crystal  space group  theory  density of states within about 0.2 eV of the Fermi level [states/eV per atom]
IrNi3Ge2Si2  Amm2  MS2  0.183